Simulation summary

formula; space group; method; remark; ΔH_mix relative to LiRhS2 (P-3m1) and CuRhS2 (P-3m1) [meV per atom]
Rh3Cu2LiS6; R-3; PBEsol; doubtful: the cell and its end members may not have kept one structure; 3.954
Rh3CuLi2S6; R-3; PET-OMat-S (machine-learned potential); doubtful: the cell and its end members may not have kept one structure; 0.745